Simulation summary

crystal; case; theory; shortest interfacial C-Co bond, adsorbate C to substrate Co [Å]
butanal adsorbed on bare Co(0001); coverage 1.19 per nm², intact; rev-vdW-DF2; 1.98